DFT results

Task: estimate the r²SCAN result for LiTaSeS [P63mc].
Answer: valence-band separation E$_{v1}$ − E$_{v2}$ 0.63 eV

Task: estimate the HSE result for Ge$_{2}$OBr$_{2}$ [C2/m].
Answer: theoretical smallest direct band-gap energy E$_{g}$,dir 3.46 eV and theoretical band-gap energy (incl. SOC) 3.37 eV

Task: estimate the r²SCAN result for ZnWHf$_{2}$ [P4/mmm].
Answer: mean Hf Bader volume 15.2 Å³, mean W Bader volume 23.4 Å³ and mean Zn Bader volume 19.4 Å³

Task: estimate the r²SCAN result for Nb3Fe8Pt [R3m].
Answer: V/N 13.3 A^3/atom

Task: estimate the r²SCAN result for GaPt$_{2}$CaSi [P4/nmm].
Answer: nearest-neighbour Pt–Si distance 2.35 Å, nearest-neighbour Pt–Ga distance 2.57 Å and nearest-neighbour Ca–Pt distance 3.16 Å

Task: estimate the r²SCAN result for InZr$_{2}$C MAX phase.
Answer: imaginary dielectric function ε$_{2}$ (interband only) at 3 eV 12 and imaginary dielectric function ε$_{2}$ (interband only) at 5 eV 11

Q: What does r²SCAN give for Zn$_{4}$Pd$_{4}$Ba$_{3}$ [I$\bar{4}$3m]?
A: The real permittivity ε′ at 633 nm is 0.11 and the ε$_{2}$ at 633 nm is 11.

Q: What does r2SCAN+U give for NpMgTlCl$_{6}$ [P$\bar{3}$1c]?
A: The nearest-neighbour Mg–Cl distance is 2.52 Å, the nearest-neighbour Np–Cl distance is 2.76 Å and the nearest-neighbour Tl–Cl distance is 3.22 Å.